DFT results

| Crystal | Space group | System | experiment | Theory | Remark | Result |
|---|---|---|---|---|---|---|
| Fe3Te8 | R-3 | Ni substituting for Fe, 1 in 9 | - | r2SCAN+rVV10 | doubtful | near-EF spin polarization 12.62 % |
| Fe-Co-Pt-Ni compound Fe3Co2Pt3Ni4 | No. 6 | neutral vacant Ni site (Va_Ni) (next to 3 Co, 4 Fe, 3 Ni and 2 Pt), 24-atom host supercell, chemical potentials taken from the elemental phases | - | DFT (PBEsol) | - | formation enthalpy 2.08 eV |
| Ca2MgPt4Ge3 (calcium magnesium platinum germanide) | No. 21 | neutral vacant Ca site (Va_Ca), 30-atom host supercell, chemical potentials taken from the elemental phases | - | HSE06 hybrid DFT | doubtful: it includes the strain energy of another functional's geometry | formation enthalpy 3.19 eV |
| Nb2WSi3C6 | P3m1 | neutral Si vacancy (site 1 of 3), 48-atom cell, from the pure elements | - | r2SCAN+SOC | doubtful: it includes the strain energy of another functional's geometry | formation enthalpy 5.68 eV |
| Ti-Co-Ni compound TiCo4Ni | No. 216 | - | - | EAM (force field) | - | V/N 12.5 Å3/atom |
| CaMg4Ag2 | P42/mnm | (001) surface, 11.3 Å film | - | DFT-LDA | doubtful: it includes the strain energy of another functional's geometry | surface energy γ 1.05 J/m² |
| Mg8Pt4Pd2ZnIn | No. 10 | - | - | HSE06 hybrid DFT | - | V/N 16.5 Å3/atom |
| Cu-Ag-Al compound Cu4Ag2Al9 | No. 5 | - | - | PET-OMAD-S (machine-learned potential) | - | heat of formation -0.08 eV/atom |
| Na2BaSiSe4 | I-42m | - | - | DFT (PBEsol) | - | hole effective mass (harmonic mean over directions) 0.962 m_0; elastic stiffness c11 58.28 GPa; elastic stiffness c12 17.11 GPa; elastic stiffness c13 17.52 GPa; elastic stiffness c33 46.45 GPa |
| CaMnGe2O7 | No. 5 | - | - | TASK | - | largest local spin magnetic moment μ_spin 3.080 μB |
| HfTi2NbN4 (hafnium titanium niobium nitride) | No. 65 | - | - | r2SCAN+SOC | - | density of states N(E) averaged over approximately EF ± 0.4 eV 0.409 states/eV per atom |
| ordered GaP0.6As0.4 | No. 44 | (100) surface, film thickness 3.9 Å | - | HSE06 hybrid DFT | - | surface energy γ 0.60 J/m² |
| Zr2TaMoC4 | P2/m | - | - | DFT (PBEsol) | - | V/N 11.5 Å3/atom |
| SiBiTe3 | No. 162 | - | - | r2SCAN+rVV10 | - | me* 0.26 m_0 |
| DySBr | No. 59 | 2D slab, N = 2 layers | - | rVV10 | - | ⟨dNN⟩ 2.775 Å; thickness between the outermost atoms 14.25 Å; average interlayer spacing 7.980 Å |
| LuAgTe2 (lutetium silver telluride) | No. 113 | (100) surface, film thickness 10.3 Å | - | r2SCAN+SOC | doubtful: it includes the strain energy of another functional's geometry | surface energy γ 0.47 J/m² |
| CsCaHCl2 | No. 123 | - | - | r2SCAN meta-GGA | - | V/N 27.5 Å3/atom |
| ordered Si0.5Ge0.5 | No. 91 | (001) surface, 4.2 Å thick hydrogen-passivated film | Si0.5Ge0.5 (alloy, amorphous): optical gap 1.45 eV (film, hydrogenated a-Si,Ge:H, about 50 at.% Ge, glow discharge, Tauc plot) | DFT (PBEsol) | - | calculated band gap Eg 2.44 eV |
| Y-Ta-Ni compound YTa2Ni9 | No. 166 | neutral vacant Ta site (Va_Ta), 36-atom host supercell, chemical potentials taken from the elemental phases | - | optB86b-vdW | doubtful: it includes the strain energy of another functional's geometry | formation enthalpy 2.50 eV |
| keutschite (AgCu2AsS4) | - | neutral interstitial H atom (H_i), 40-atom host supercell, chemical potentials taken from the elemental phases | - | r2SCAN+D4 | - | formation enthalpy 0.92 eV |
| stannite CuZn2InS4 | I-42m | (100) surface, 13.6 Å film | - | HISS | doubtful: it includes the strain energy of another functional's geometry | surface energy γ 1.10 J/m² |
| V2MnBr6 (vanadium manganese bromide) | No. 12 | - | - | r2SCAN+rVV10 | not the ground state | lattice parameter a 14.00 Å; unit-cell edge length b 3.812 Å; unit-cell edge length c 9.036 Å |
| Sc2Co6B (scandium cobalt boride) | No. 225 | neutral Co-on-Sc antisite (Co_Sc), supercell size: 36 atoms | - | r2SCAN meta-GGA | - | average outward breathing displacement of the defect's nearest neighbours -0.129 Å; maximum host-atom displacement Δr_max 0.132 Å |
| Li2MgZrSeS3 | Pm | - | - | DFT (PBEsol) | - | V/N 18.0 Å3/atom |